Cd5 Cl2 Te4 (space group #160) by r²SCAN+rVV10 => conduction-band density of states effective mass 0.12 m₀, minimum directional electron effective mass 0.13 m₀, m*_e along the heaviest axis 0.13 m₀, vertical energy gap from the conduction band edge to the next band up 1.06 eV, hole density-of-states effective mass 1.75 m₀, hole effective mass in the lightest direction 0.57 m₀
GaSbSe (space group P3m1) by r²SCAN+rVV10 => conduction-band density of states effective mass 0.10 m₀, minimum directional electron effective mass 0.12 m₀, m*_e along the heaviest axis 0.12 m₀, vertical energy gap from the conduction band edge to the next band up 1.06 eV, hole density-of-states effective mass 1.28 m₀, hole effective mass in the lightest direction 0.23 m₀
Co1 O6 Se1 Sr2 (space group #225) by r²SCAN => conduction-band density of states effective mass 0.33 m₀, minimum directional electron effective mass 0.34 m₀, m*_e along the heaviest axis 0.34 m₀, vertical energy gap from the conduction band edge to the next band up 0.96 eV, hole density-of-states effective mass 12.53 m₀, hole effective mass in the lightest direction 5.92 m₀
double perovskite Ba2LuSbO6 by r²SCAN => conduction-band density of states effective mass 0.37 m₀, minimum directional electron effective mass 0.38 m₀, m*_e along the heaviest axis 0.38 m₀, vertical energy gap from the conduction band edge to the next band up 0.97 eV, hole density-of-states effective mass 9.02 m₀, hole effective mass in the lightest direction 2.73 m₀
elpasolite Cs2NaSbCl6 by r²SCAN => conduction-band density of states effective mass 1.629 m₀, minimum directional electron effective mass 0.641 m₀, m*_e along the heaviest axis 0.641 m₀, vertical energy gap from the conduction band edge to the next band up 0.97 eV, hole density-of-states effective mass 8.812 m₀, hole effective mass in the lightest direction 2.694 m₀
thallium calcium zirconium sulfide Tl2CaZrS4 (space group #15) by r²SCAN => conduction-band density of states effective mass 3.51 m₀, minimum directional electron effective mass 1.22 m₀, m*_e along the heaviest axis 3.45 m₀, vertical energy gap from the conduction band edge to the next band up 0.07 eV, hole density-of-states effective mass 0.40 m₀, hole effective mass in the lightest direction 0.19 m₀
tin dibromide (space group #62) by r²SCAN+rVV10 => conduction-band density of states effective mass 1.981 m₀, minimum directional electron effective mass 0.30 m₀, m*_e along the heaviest axis 1.868 m₀, vertical energy gap from the conduction band edge to the next band up 0.41 eV, hole density-of-states effective mass 2.946 m₀, hole effective mass in the lightest direction 1.031 m₀
zinc-blende cadmium(II) sulfide by r²SCAN => conduction-band density of states effective mass 0.16 m₀, minimum directional electron effective mass 0.17 m₀, m*_e along the heaviest axis 0.17 m₀, vertical energy gap from the conduction band edge to the next band up 5.00 eV, hole density-of-states effective mass 2.36 m₀, hole effective mass in the lightest direction 0.88 m₀ [experiment: CdS (P63mc): electron mass = 0.2 m_e (300 K), hole mass = 0.8 m_e (300 K)]